We ran HSE06 on the N–Si complex (NO–SiIn) in cubic In₂O₃ (charge +1, spin 1/2, on the In site with 6 O at a mean 2.19 Å, about C1 symmetry, nucleus: In with 1 N at 2.12 Å and 4 O at 2.17 to 2.22 Å, 2.12 Å from the atom with the most spin) (remark: this charge is never the stable one; the isotropic part lacks core polarization) and found that its A(¹¹⁵In) principal value (smallest in magnitude) is -253 MHz, its principal ¹¹⁵In hyperfine coupling constant of intermediate magnitude is -259 MHz and its largest-magnitude principal value of the ¹¹⁵In hyperfine tensor is -267 MHz.